Simulation summary

Re adatom on free-standing 1H-WSe2 monolayer with a WSe_3 vacancy cut from the upper face, one W removed with three of its Se neighbours was studied in RPBE on r²SCAN+rVV10 geometries (remark: the same calculation in r2SCAN+rVV10 missed its lab check), where its binding strength at the deepest site, measured from the isolated atom (positive if bound) equals 7.26 eV and its energy relative to an adatom on the pristine sheet at its deepest site equals -7.19 eV.
Within r²SCAN-D4//ωB97X-D3(BJ), the gas-phase dissociative ionization e⁻ + Pt(CO)3(py) → Pt(CO)2(py) + CO⁺ + 2 e⁻ (py: pyridine) (remark: not checked against measurements) is found to have a 0 K thermochemical threshold energy of 14.72 eV.
Within r²SCAN, an O atom (bonded to 2 In and 1 Zn; 2.63 Å from the defect) at an O vacancy with one H 2.3 Å away (charge -1; as H on metal; the missing O was bonded to 2 In and 1 Ga; the metals nearest to the vacant site are Ga at 1.4 Å, In at 1.8 Å, In at 2.2 Å, Ga at 3.3 Å and Zn at 3.5 Å) in amorphous InGaZnO4 quenched at 3 K/ps (remark: not checked against measurements; a learned potential made the glass; metals trap two of the electrons, and in HSE06 such forms are almost never as stable as charge +1; without the cell's charged background, about 0.2 eV higher per unit of positive charge; with the core hole its sign may differ) is found to have an O 1s binding energy shift without final-state effects, relative to the O average in the defect-free film of -0.28 eV and an initial-state O 1s core-level binding energy shift relative to the same atom in the defect-free structure of -0.16 eV.
The ligand transfer F* + SiCl4 → Cl* + SiFCl3, which hands Cl to a top Al atom (originally bonded to 3 O and 3 F; already with 2 Cl in place of as many F) on fluorinated alpha-Al2O3(0001), 15.3 F/nm² (1.37 nm² slab cell) was studied in rev-vdW-DF2//r²SCAN+rVV10 (remark: r2SCAN+rVV10 missed its lab check on barriers; a higher saddle may lie on the way; a lower path may exist; a surface atom is also pulled from its site), where its activation energy from the adsorbed state equals 2.40 eV, its relative energy of the transition state, with the separated reactants as zero equals 2.09 eV, its energy barrier of the back reaction from the adsorbed products equals 0.97 eV and its highest overall barrier between any state and a later state, with the desorption step counted equals 2.40 eV.